Compound, Case, Method, Remark, Optical dielectric constant ε_opt (E ∥ a), ε^∞_bb, Clamped-ion dielectric constant in the c direction
perovskite-phase SrTiO3 with 2 sodium substituted for strontium and 1 oxygen vacancy for every 4 formula units, "lowest arrangement found, stress-free, space group Cm, pseudocubic axes a ≤ b ≤ c", DFT-PBEsol, the same calculation in PBEsol on the r2SCAN+rVV10 structure missed its lab check, 5.30, 4.87, 4.62
perovskite-type SrTiO3, "(111) film clamped to the lattice of SrRuO3, space group Cc, pseudocubic axes a ≤ b ≤ c", r²SCAN+rVV10, "not checked against measurements; from finite fields, so perhaps 2-3% low", 5.50, 5.53, 5.53
perovskite-phase SrTiO3 with 2 gallium substituted for titanium and 1 oxygen vacancy for every 8 formula units, "lowest arrangement found, stress-free, space group Pmm2, pseudocubic axes a ≤ b ≤ c", DFT (LDA), the same calculation in PBEsol on the r2SCAN+rVV10 structure missed its lab check, 5.66, 5.69, 5.65
anatase-type TiO2 with Ti-site co-doping by 1 La and 1 V per 8 formula units, "lowest arrangement found, stress-free, space group P1, the ideal anatase cell's axes a ≤ b", DFT-PBEsol, the same calculation in PBEsol on the r2SCAN+rVV10 structure missed its lab check; functionals give different space groups, 6.12, 6.13, 5.45
anatase-type TiO2 with Ti-site co-doping by 1 Ca and 2 Ta per 16 formula units, "lowest arrangement found, stress-free, space group P1, the ideal anatase cell's axes a ≤ b", DFT-PBEsol, the same calculation in PBEsol on the r2SCAN+rVV10 structure missed its lab check, 6.35, 6.29, 5.75
perovskite-type SrHfO3, "(111) film at -2% biaxial strain, space group P21/c, pseudocubic axes a ≤ b ≤ c", DFT (LDA), the same calculation in PBEsol on the r2SCAN+rVV10 structure missed its lab check, 4.45, 4.48, 4.48
Si-substituted anatase TiO2 (1 Si on Ti sites per 8 formula units), "(001) film at -2% biaxial strain, space group P-42m, the ideal anatase cell's axes a ≤ b", DFT-PBEsol, the same calculation in PBEsol on the r2SCAN+rVV10 structure missed its lab check, 6.33, 6.33, 5.92
"(Ga, P) co-doped rutile TiO2 with 1 Ga and 1 P on Ti sites in 8 formula units", "lowest arrangement found, stress-free, space group P1, the ideal rutile cell's axes a ≤ b", DFT (LDA), the same calculation in PBEsol on the r2SCAN+rVV10 structure missed its lab check; functionals give different space groups, 6.22, 6.22, 7.48